Calculated properties

GeSc2Se2Te2 (Imm2) was studied in DFT-PBEsol, where its enthalpy of formation equals -0.99 eV/atom.
GaIn3SbP3 (R3m) was studied in DFT-r2SCAN, where its enthalpy of formation equals -0.30 eV/atom.
Within SevenNet-l3i5 (machine-learned potential), chalcopyrite MgSiAs2 is found to have an enthalpy of formation of -0.31 eV/atom.
Within DFT-PBEsol, ZnCdS2 (R3m) is found to have an enthalpy of formation of -0.68 eV/atom.
Within DFT-PBEsol, BaSrC4N4S4 (C2) is found to have an enthalpy of formation of -0.48 eV/atom.
Within SevenNet-0 (machine-learned potential), SrCa3Pd4In2 (P1) is found to have an enthalpy of formation of -0.70 eV/atom.
Cu3TaSeS3 (R3m) was studied in PET-OMAD-S+D3(BJ) (machine-learned potential), where its enthalpy of formation equals -0.56 eV/atom.
Si2GeO6 (C222) was studied in DFT-PBE, where its enthalpy of formation equals -2.37 eV/atom.